Calculated properties

Pt2P3S (P-1) | r²SCAN, of the electrons alone | refractive index: 3.744 | birefringence δ: 0.259
YNiB4 (Cmmm) | DFT (LDA) | volumetric mass density: 5.75 g cm⁻³ | D(E_F): 0.33 per eV per atom
La2NF (R-3m) | DFT-r2SCAN | volumetric mass density: 7.00 g cm⁻³ | decomposition energy (negative if stable): 60 meV per atom | D(E_F): 0.31 per eV per atom
CaNiPN (P4/nmm) | DFT-r2SCAN | intraband plasma energy at the r2SCAN level: 3.64 eV | r2SCAN resistivity of a square wire of width 8 nm at room temperature: 32.9 μΩ·cm | Ziman resistivity ρ_e-ph at T = 77 K (r²SCAN): 3.09 μΩ·cm | r2SCAN relative temperature coefficient of the electron-phonon resistivity, d(ln ρ)/dT, at room temperature: 0.40 % per K | Drude mean free time of electrons at room temperature from the r2SCAN functional: 12.6 fs | resistivity anisotropy ρ_max/ρ_min (r2SCAN): 5.16